compound  symmetry  case  functional  shortest Au–N distance among the neighbors of Au and of its initial site [Å]  stretching constant k(Au–N) for the nearest N among atoms neighboring Au or its starting site [eV/Å²]  d(Au–N) for the 2nd closest N neighboring Au or its starting site [Å]  Au–N stretching force constant for the 2nd nearest N atom among the neighbors of Au and of its initial site [eV/Å²]  Au–N distance for the 3rd nearest N atom among the neighbors of Au and of its initial site [Å]  stretching constant k(Au–N) for the 3rd nearest N among atoms neighboring Au or its starting site [eV/Å²]
β-Si3N4  P63/m  Au on Si's site, charge -3, Au relaxed off the site  PBEsol  2.01  14.8  2.05  13.5  2.23  5.4